Simulation summary

rev-vdW-DF2 predicts that Zr3CN2 in Immm, No. 71 (remark: doubtful: it includes the strain energy of another functional's geometry) has a mixing enthalpy with respect to Fm-3m ZrN and Fm-3m ZrC of -42.21 meV/atom.